Bi4GeSc5 (No. 87) | r²SCAN+rVV10 | distance between the nearest scandium and germanium atoms 2.75 Å | distance between the nearest scandium and bismuth atoms 2.96 Å
MgRu2Zr3 (No. 123) | r2SCAN | average Mg Bader charge 1.35 e | average Zr Bader charge 1.07 e | average Ru Bader charge -1.81 e
AgAu2Ca5 (No. 140) | r2SCAN | electronic density of states at the Fermi level N(EF) 0.59 per eV per atom
BiHgNa (No. 216) | r²SCAN+rVV10 | formation enthalpy -0.19 eV/atom
OsF7 (P-1) | r²SCAN+rVV10 | magnitude of the spin contribution to the osmium magnetic moment in the presence of SOC 0.39 μB
Gd2PbRh2 (No. 65) | r2SCAN | magnitude of the spin contribution to the gadolinium magnetic moment in the presence of SOC 7.02 μB
C9H24CoNP2S (No. 2) | r²SCAN+rVV10 shifted to the HSE06 gap | refractive index at 589 nm for light polarized at 28° to a 1.74 | refractive index at 589 nm for light polarized at 25° to b 1.75 | 589 nm refractive index for polarization 52° off the c-axis 1.89
Zr2TiTe6 (C2/m) | r²SCAN+rVV10 | imaginary part of the interband dielectric function at 3 eV 7.9 | imaginary part of the interband dielectric function at 5 eV 7.8
BrCl6KV (No. 5) | HSE06 | calculated Eg 2.35 eV
C10H14B2Cl4CuN2O4 (No. 2) | r²SCAN+rVV10 | B 2p electron count per atom (filled states) 1.3 | occupied B 2p band center relative to the valence band maximum -5.72 eV | C 2p electron count per atom (filled states) 2.8 | occupied C 2p band center relative to the valence band maximum -5.53 eV | O 2p electron count per atom (filled states) 4.9 | occupied O 2p band center relative to the valence band maximum -4.88 eV
Ca4InIr (No. 15) | r2SCAN | imaginary part of the interband dielectric function at 3 eV 7.0 | imaginary part of the interband dielectric function at 5 eV 4.6
InMg2Pd4Sn (No. 166) | r2SCAN | worst-axis ρ0λ 14.3 ×10⁻¹⁶ Ω m²
cobalt dioxide (No. 62) | r²SCAN+U shifted to the HSE06 gap | long-wavelength refractive index 3.14 | electronic dielectric constant 9.85 | refractive index at a wavelength of 589 nm 3.99 | zero-frequency electronic birefringence Δn(0) 0.064 | optical birefringence at 589 nm 0.353 | direct absorption edge (α = 1 μm⁻¹) 1.83 eV
Hf3Ti4As4 (Immm) | r2SCAN | average interband dielectric loss factor ε″ over the 800–2500 nm band 31
PdSe4V (No. 8) | r²SCAN+rVV10 | distance between the nearest vanadium and selenium atoms 2.36 Å | distance between the nearest palladium and selenium atoms 2.49 Å
Ru2V3 (No. 123) | r2SCAN | incompressibility 247 GPa
Ag2VSe4 (P-42m) | r²SCAN+rVV10 | distance between the nearest vanadium and selenium atoms 2.31 Å | distance between the nearest silver and selenium atoms 2.58 Å
AcCs3La2S6 (No. 12) | r²SCAN with spin–orbit coupling | magnitude of the valence-band spin splitting 0.00 meV | valence-band spin-splitting coefficient α 0.00 eV Å | conduction-band spin splitting Δc 0.00 meV | spin-splitting coefficient α for conduction electrons 0.00 eV Å
YZr2Cu4Ge4 (Immm) | r2SCAN | unscreened Drude plasma energy 3.18 eV | minimum Drude plasma frequency over polarization directions 2.56 eV | lowest plasmon excitation energy 16.41 eV | solar energy absorption of an opaque layer 48 % | visible light transmission (VLT) through a 10 nm film 21 % | energy width ΔE of the hyperbolic window 0.00 eV
CeCl6Mn (No. 12) | r²SCAN+U+rVV10 | volume 26.6 Å³/atom
CsPbBr3 (P4/mbm) | r²SCAN+rVV10 | ⟨V_Bader⟩(Cs) 42.4 Å³ | ⟨V_Bader⟩(Pb) 24.4 Å³ | ⟨V_Bader⟩(Br) 42.8 Å³
Ag2SbTe5 (No. 2), 121Sb Mössbauer resonance | r²SCAN+rVV10 | isomer shift at Sb nuclei (InSb standard) -4.02 mm/s | signed quadrupole coupling constant (QCC) of Sb -2.96 mm/s | EFG tensor eigenvalue Vzz for Sb 6.75 ×10²¹ V/m² | asymmetry parameter of the electric field gradient at Sb 0.04
MgPd6Y (No. 123) | r2SCAN | EFG tensor eigenvalue Vzz for Y -0.48 ×10²¹ V/m² | asymmetry parameter of the electric field gradient at Y 0.00 | EFG tensor eigenvalue Vzz for Mg -0.12 ×10²¹ V/m² | asymmetry parameter of the electric field gradient at Mg 0.00 | unsigned quadrupole coupling constant (QCC) of Mg 0.557 MHz | highest nuclear quadrupole resonance frequency of magnesium 0.167 MHz
CPuRu2Si (No. 63) | r2SCAN | EFG tensor eigenvalue Vzz for Ru -6.24 ×10²¹ V/m² | asymmetry parameter of the electric field gradient at Ru 0.42 | unsigned quadrupole coupling constant (QCC) of Ru 69.4 MHz | highest nuclear quadrupole resonance frequency of ruthenium 20.2 MHz | EFG tensor eigenvalue Vzz for Si 1.61 ×10²¹ V/m² | asymmetry parameter of the electric field gradient at Si 0.09
C4H5ON2I (P-1) | r²SCAN+rVV10 | unsigned quadrupole coupling constant (QCC) of I 1927 MHz | highest nuclear quadrupole resonance frequency of iodine 578 MHz
Dy2Fe17C3 (R-3m) | r2SCAN | electronic density of states at the Fermi level N(EF) 0.51 per eV per atom
Hf(BH4)4 (P-43m) | r²SCAN+rVV10 | electron DOS effective mass 2.4 m_e | CB effective density of states at 300 K 9.2e+19 per cm³ | energy distance from the lowest conduction band to the next 0.00 eV | hole effective mass 1.7 m_e | m*_DOS,h 3.4 m_e | valence band effective density of states Nv at 300 K 1.6e+20 per cm³
La2Ni3Sb4 (P-4m2) | r2SCAN | imaginary part of the interband dielectric function at 0.5 eV 34 | imaginary part of the interband dielectric function at 0.75 eV 32 | imaginary part of the interband dielectric function at 1 eV 27 | imaginary part of the interband dielectric function at 1.25 eV 21 | imaginary part of the interband dielectric function at 1.5 eV 19 | imaginary part of the interband dielectric function at 2 eV 14
ordered Mg0.5Zn0.5Se (No. 156) | r2SCAN | effective mass of conduction electrons within the a–b plane 0.14 m_e | electron effective mass me* along the c direction 0.16 m_e
Cl5Hg2Pa (No. 139) | r²SCAN+rVV10 | distance between the nearest protactinium and chlorine atoms 2.54 Å | smallest mercury–mercury separation d_min 2.75 Å
BrPoSc (No. 59) | r²SCAN+rVV10 | EFG tensor eigenvalue Vzz for Sc 2.02 ×10²¹ V/m² | asymmetry parameter of the electric field gradient at Sc 0.02 | unsigned quadrupole coupling constant (QCC) of Sc 10.8 MHz | highest nuclear quadrupole resonance frequency of scandium 2.30 MHz | EFG tensor eigenvalue Vzz for Po 9.51 ×10²¹ V/m² | asymmetry parameter of the electric field gradient at Po 0.75
Ge2O5Sr (No. 15) | r2SCAN | formation enthalpy -2.25 eV/atom